| Crystal | Symmetry | System | Theory | Remark | Substitution energy [eV] |
|---|---|---|---|---|---|
| Zr$_{4}$CN$_{3}$ | R$\bar{3}$m | niobium replacing zirconium (next to 3 C and 3 N), 1 out of 16 | PET-MAD-S 1.6 (machine-learned potential) | - | 1.23 |
| tantalum ruthenium boride (Ta$_{3}$Ru$_{5}$B$_{2}$) | P4/mbm | hafnium replacing tantalum (8-fold site), 1 out of 12 | SevenNet-0 (machine-learned potential) | - | -0.46 |
| lanthanum lead sulfide (La$_{2}$PbS$_{4}$) | I$\bar{4}$2d | antimony replacing lead, 1 out of 4 | MACE-MPA-0 (machine-learned potential) | - | 1.47 |
| sodium mercury phosphide (Na$_{4}$HgP$_{2}$) | R$\bar{3}$m | tin replacing phosphorus, 1 out of 8 | LAK | doubtful: it includes the strain energy of another functional's geometry | 1.92 |
| Ta-Nb compound Ta$_{3}$Nb | Fm$\bar{3}$m | tungsten replacing tantalum (next to 4 Nb and 4 Ta), 1 out of 24 | r²SCAN | - | -0.16 |
| Al5P3As2 | R3m | Sn substituting for As (site 1 of 2), 1 in 8 | LDA | doubtful: it includes the strain energy of another functional's geometry | 2.29 |
| Zn$_{4}$Mg$_{2}$S$_{3}$Se$_{3}$ | P3m1 | copper replacing zinc (site 2 of 4), 1 out of 12 | PET-OMat-S (machine-learned potential) | - | 1.58 |
| niobium bismuth antimonide (Nb$_{6}$BiSb) | Pm$\bar{3}$ | tin replacing antimony, 1 out of 4 | GGA-PBE | doubtful: it includes the strain energy of another functional's geometry | 0.38 |
| cubic Hf3N4 | I-43d | Ge substituting for N, 1 in 16 | GGA-PBE | doubtful: it includes the strain energy of another functional's geometry | 7.13 |
| MgSiO$_{3}$ | Imm2 | aluminum replacing silicon (site 1 of 2), 1 out of 6 | MACE-MPA-0+D3(BJ) (machine-learned potential) | - | 0.32 |
| hafnium zirconium titanium nitride (Hf$_{2}$ZrTiN$_{4}$) | P2/m | niobium replacing titanium, 1 out of 4 | GGA-PBE | - | 1.12 |
| tungsten titanium silicide (WTi$_{3}$Si$_{4}$) | Pmm2 | scandium replacing titanium (site 1 of 3), 1 out of 12 | r²SCAN | - | 0.51 |
| scandium aluminum nitride (ScAlN$_{2}$) | Cm | iron replacing aluminum, +1.5% equibiaxial strain in (10$\bar{1}$0) ∥ cubic {211}, replacing 1 in every 9 | GGA-PBEsol | doubtful | 3.39 |
| BiSbSe$_{3}$ | R3m | tin replacing antimony, 1 out of 7 | SCAN | doubtful: it includes the strain energy of another functional's geometry | -0.07 |
| tantalum molybdenum sulfide (TaMo$_{3}$S$_{8}$) | Pmm2 | phosphorus replacing sulfur (site 1 of 4), 1 out of 16 | PBE+D3(BJ) | - | 2.24 |
| Hf$_{5}$S$_{6}$Se$_{4}$ | P3m1 | bismuth replacing hafnium (site 4 of 5), 1 out of 15 | LDA | doubtful: it includes the strain energy of another functional's geometry | 4.75 |
| cadmium zinc oxide (CdZn$_{2}$O$_{3}$) | P3m1 | indium replacing cadmium (site 2 of 2), 1 out of 6 | revPBE+D3(BJ) | doubtful: it includes the strain energy of another functional's geometry | -1.29 |
| LiBaP | P31m | Se substituting for P (next to 3 Ba and 6 Li), 1 in 9 | WC | doubtful: it includes the strain energy of another functional's geometry | -0.53 |
| AlGaAsSb | Cm | cadmium replacing gallium (next to 2 As and 2 Sb), 1 out of 8 | LDA | doubtful: it includes the strain energy of another functional's geometry | 0.71 |
| Zn$_{5}$CdSTe$_{5}$ | P3m1 | indium replacing cadmium, 1 out of 4 | r2SCAN+D3(BJ)-ATM | doubtful: it includes the strain energy of another functional's geometry | 0.96 |
| Mo$_{4}$SeTe$_{7}$ | P3m1 | indium replacing molybdenum (site 4 of 4), 1 out of 12 | WC | doubtful: it includes the strain energy of another functional's geometry | 2.82 |
| scandium aluminum tantalum oxide (ScAlTa$_{2}$O$_{8}$) | Imm2 | fluorine replacing oxygen (site 1 of 4), 1 out of 24 | SevenNet-0+D3(BJ) (machine-learned potential) | - | -0.25 |
| SnSi3 | P3m1 | Sb substituting for Sn, 1 in 9 | r²SCAN | - | 0.51 |
| SnGeSTe | R3m | Sb substituting for Sn, 1 in 7 | GGA-PBE | - | 1.25 |